First-principles data

compound & symmetry & system & theory & atomic volume [Å^3/atom] \\
\hline
Y$_{2}$RhGe & Amm2 & - & HSE06 & 22.1 \\
ZnScS2 & R-3m & - & SCAN & 17.5 \\
Ti$_{4}$Mg$_{3}$ & P6/mmm & - & SCAN & 18.6 \\
BaLi2AlS4 & I222 & - & r²SCAN+SOC & 22.5 \\
Ta2Au3 & Fmmm & - & HSE06 & 17.4 \\
Zr$_{2}$N & P$\bar{3}$m1 & - & MACE-MPA-0 (machine-learned potential) & 16.4 \\
HfNbV$_{2}$C$_{4}$ & Cmmm & - & TM & 10.4 \\
Ba$_{3}$CaS$_{4}$ & P4/mmm & - & LDA & 29.0 \\
Hf$_{2}$Ru & P4/mmm & - & N12 & 18.1 \\
Au$_{2}$AgZn & R$\bar{3}$m & - & PBEsol & 16.2 \\
InGa$_{3}$SbAs$_{3}$ & Amm2 & at a pressure of 0.5 GPa & SevenNet-l3i5 (machine-learned potential) & 26.4 \\
YScP & I4/mmm & - & HSE06 & 20.9 \\